Simulation summary

- Cs2TlPb3I9 in P-3m1: revPBE theoretical minimum direct energy gap 1.503 eV
- tetragonal Fe in I4/mmm: WC density of states N(E) averaged over approximately EF ± 0.4 eV 1.279 states/eV per atom, maximum local spin moment 1.537 Bohr magnetons; vs measured: Fe (γ, Fm-3m): ordered moment 0.7 μB (for Fe, neutron diffraction)
- trigonal Mg2ZnO3 in P-3m1, (0001) plane strained biaxially by +1.5%: PET-OMat-S (machine-learned potential) strain-induced change in total energy 4.615 meV/atom, avg. in-plane stress (+ = tension) 4.928 GPa
- α-Ti in P63/mmc: MEAM (force field) (remark: without LO-TO splitting) maximum zone-center phonon frequency (no LO-TO splitting) 257 1/cm
- RbVCl3 in P63/mmc, +0.75% biaxial strain in the (0001) plane: MACE-MPA-0 (machine-learned potential) lowest optical-branch frequency at the BZ center (negative for an imaginary mode) 20.43 1/cm
- HfSTe, 2D form, in-plane strain: +1.2%, biaxial: DFT (r2SCAN) strain-induced change in total energy 2.721 meV/atom, mean in-plane 2D stress (positive = tensile) 0.978 N/m
- tetragonal RuNiAl3 in I4mm: DFT (PBE) C33 256.9 GPa, C44 95.94 GPa, Poisson's ratio (Voigt–Reuss–Hill average) 0.273, aggregate compressional wave velocity VP 6.745 km/s, transverse wave speed cT in a polycrystalline solid 3.770 km/s, Debye characteristic temperature from elastic data 526.4 K
- cubic In4AsN3 in P-43m, +1.5% uniaxial strain parallel to [001]: DFT (PBE) strain-induced change in total energy 0.827 meV/atom, tension-positive uniaxial stress 1.028 GPa
- hexagonal Cu2InGaO5 in P63/mmc: SevenNet-l3i5 (machine-learned potential) (remark: without LO-TO splitting) maximum zone-center phonon frequency (no LO-TO splitting) 550 1/cm
- trigonal Pb2ZnSe3 in P-3m1: DFT (LDA) average volume per atom 24 Å^3/atom
- PbO, sheet, +0.75% biaxial strain in its plane: PBE0 theoretical Eg 4.0 eV
- β-Ge3N4 in P63/m, (0001) plane strained biaxially by +2%: DFT (PBE) conduction-band effective mass 0.23 m0